{"compound": "Mo₄InGeC₂", "space_group": "P6̄m2", "method": "HSE06", "calculated energy gap [eV]": 0.0}
{"compound": "Ag₄Cu", "system": "(001)-oriented slab, thickness ≈ 9 Å, indexed as {111} in the underlying cubic cell, Au substituted for the outermost Ag", "method": "HSE06", "calculated energy gap [eV]": 0.0}